At the RPBE level, the (11-20) ordered Cd₀.₅Hg₀.₅S₀.₅Te₀.₅ surface (space group P3m1, #156) (film thickness 8.7 Å) shows an ionization potential of 5.24 eV.
At the HSE06@PBE level, the (100) ordered InP₀.₈As₀.₂ surface (space group Imm2, #44) (film thickness 6.4 Å) shows an ionization potential of 5.54 eV.
At the DFT-PBEsol level, a 2D sheet of Hf₃Se₅S shows an ionization potential of 6.40 eV.
According to r2SCAN+D3(BJ), a 2D sheet of SnSSe (space group Cm, #8) (layer count 1) (remark: doubtful) has an ionization potential of 6.46 eV.
At the rev-vdW-DF2 level, the (010) surface of SnSiO4 (space group Cmmm) (6.4 Å film) shows an ionization potential of 7.72 eV.
At the DFT (LDA) level, the (010) orthorhombic Ca₂Ge surface (film thickness 4.8 Å) shows an ionization potential of 1.13 eV.
According to rev-vdW-DF2, a 2D sheet of rucklidgeite (PbBi₂Te₄) (space group R-3m, #166) (N = 2 layers) has an ionization potential of 5.21 eV.
According to DFT-r2SCAN, the (101) surface of PtS (space group P42/mmc) (15.1 Å film) has an ionization potential of 5.62 eV.
According to DFT-PBEsol, the (100) anti-K2NiF4-type Sr₄Sb₂O surface (film thickness 4.9 Å) has an ionization potential of 3.08 eV.
As measured, TiO2 (phase not stated) has an ionisation energy of 7.3 eV. According to DFT (LDA), the (100) α-PbO2-type TiO₂ surface (film thickness 6.8 Å) has an ionization potential of 8.11 eV.
According to DFT-HSE06, the (11-20) ordered Zn₀.₅Hg₀.₅S₀.₅Se₀.₅ surface (space group P3m1, #156) (film thickness 4.1 Å) has an ionization potential of 6.62 eV.
Experimentally, KF (Fm-3m) has an ionisation energy of 10.44 eV (photoelectric threshold). At the WC level, the (001) KF surface (space group Fm-3m, #225) (film thickness 5.3 Å) shows an ionization potential of 5.98 eV.